Calculated properties

## Ga4PAs2Sb (space group Amm2), neutral Ga vacancy (next to 2 As, 1 P and 1 Sb), 32-atom cell, chemical potentials of the pure elements
PBEsol results
formation energy E_f: 2.3 eV

## Y5SbBi4 (space group Immm), neutral Bi vacancy (site 1 of 2), cell size N_atoms = 30
r2SCAN results
average outward displacement of the defect's nearest neighbors: 0.026 Å
maximum host-atom displacement: 0.034 Å

## SnPb4Se2Te3 (space group Imm2), neutral Se vacancy (site 1 of 2), 30-atom cell, chemical potentials of the pure elements
HSE06 results
formation energy E_f: 2.5 eV

## Ni2RuW (space group P4/mmm), neutral Ni antisite on the Ru site, 32-atom cell, chemical potentials of the pure elements
HSE06 results
remark: doubtful: it includes the strain energy of another functional's geometry
formation energy E_f: 0.9 eV

## VTiHf2N4(11-20) (space group R-3m), film thickness 6.2 Å
PBEsol results
surface energy σ: 2.9 J/m^2

## Sc2TeSe (space group P6_3/mmc)
LDA results
remark: doubtful: it includes the strain energy of another functional's geometry
enthalpy of formation: -1.6 eV/atom

## RuCo2Ni3Al6 (space group P2/m)
r2SCAN results
remark: doubtful: it includes the strain energy of another functional's geometry
enthalpy of formation: -0.7 eV/atom

## Zn6ScY (space group P4/mmm), neutral Zn vacancy (next to 2 Sc, 4 Y and 8 Zn), cell size N_atoms = 32
PBEsol results
density of electronic states g(E) within roughly 0.4 eV on either side of the Fermi level: 0.326 states/eV per atom